DFT results

| formula | symmetry | functional | result |
|---|---|---|---|
| monoclinic Ba2SiTe4 | #11 | r²SCAN+rVV10 | average Ba Bader charge 1.44 e; average Si Bader charge 0.97 e; average Te Bader charge -0.96 e |
| tetragonal Cu4Zn | #87 | r²SCAN | partial DOS of Cu 3d states at EF per eV and Cu atom 0.088; partial DOS of Zn 3d states at EF per eV and Zn atom 0.008 |